Computed values

SnAgEr in P63mc by r2SCAN -> bulk modulus 81 GPa
ZrCa6O8 in Fm-3m by r2SCAN -> bulk modulus 108 GPa
VBO4 in P-43n by r2SCAN+U -> bulk modulus 14 GPa
WO3 in P-421m by r2SCAN+U -> bulk modulus 147 GPa; vs measured: WO3 (P21/c): bulk modulus = 27 GPa
Ti3CN2 in Immm by r2SCAN -> bulk modulus 286 GPa
Cu3K3P2 in R-3m by r2SCAN+rVV10 -> bulk modulus 32 GPa
Al2Ru3Si2 in I4/mmm by r2SCAN -> bulk modulus 220 GPa
Ru4Ti3Sb2 in R3m by r2SCAN -> bulk modulus 198 GPa